formula & symmetry & theory & remark & net magnetic moment [μB per atom] \\
\hline
rutile NbO₂ & P4₂/mnm & r2SCAN & - & 0.0 \\
Ti2SbP & P63/mmc & r2SCAN & - & 0.0 \\
Fe₁₂O₁₃ & P-1 & r2SCAN+U & - & 0.0 \\
PbZn₂SiN₄ & Pmn2₁ & HSE06 & - & 0.0 \\
MgZn₂S₃ & Imm2 & r2SCAN+rVV10 & - & 0.0 \\
Ga₄Te & I4/m & r2SCAN+rVV10 & - & 0.0 \\
Bi₂SiSe₄ & R3m & r2SCAN+rVV10 & - & 0.0 \\
ErTl & Cmcm & r2SCAN & 4f moments left out & 0.0 \\
TiCo₆Ge₆ & P6/mmm & r2SCAN & the magnetic order is undecided & 0.0 \\
Mg₂RuSi₂ & C2/m & r2SCAN & - & 0.0 \\
SrBi2Ta2O9 & I4/mmm & HSE06 & - & 0.0 \\
Fe₃Se₄S₂ & Pm & r2SCAN & - & 0.0 \\
CsAsCl₄ & P2₁ & r2SCAN & - & 0.0 \\
monoclinic Sr₂SiO₄ & - & HSE06 & - & 0.0 \\
HfRhSn & P-62c & r2SCAN & - & 0.0 \\
Sc4MgIn3 & I4/mmm & r2SCAN & - & 0.0 \\
Bi2ZnO4 & C2/m & r2SCAN+rVV10 & - & 0.0 \\
Hf₃TiO₈ & I-42m & r2SCAN & - & 0.0 \\
Ti₄MoC₄N & R-3m & r2SCAN+rVV10 & - & 0.0 \\
RuPt₈ & I4/mmm & r2SCAN & - & 0.6 \\
HfZrO₄ & P2₁/c & r2SCAN+rVV10 & - & 0.0 \\
Sc3ZnN & Pm-3m & r2SCAN & - & 0.0 \\
MnTi₂S₆ & P-3m1 & r2SCAN+U & the magnetic order is undecided & 0.3 \\
La₄InSb₂ & I-42d & r2SCAN+rVV10 & the magnetic order is undecided & 0.1 \\
BiIn₃Te₂ & P3m1 & r2SCAN+rVV10 & - & 0.0 \\
NaGaTe₂ & I4/mcm & r2SCAN+rVV10 & - & 0.0 \\
Cu2SiSeS2 & Imm2 & r2SCAN+rVV10 & - & 0.0 \\
Ti₂NbBi & P4/mmm & r2SCAN & - & 0.0 \\
Y2TeSe2 & Immm & r2SCAN+rVV10 & - & 0.0 \\
Mg₆RhAg₅ & Immm & r2SCAN & - & 0.0 \\
Ca₂Si₂Sb₃P & C2 & r2SCANh & - & 0.0 \\
Zr₈C₂N₃ & C2/m & r2SCAN & - & 0.0 \\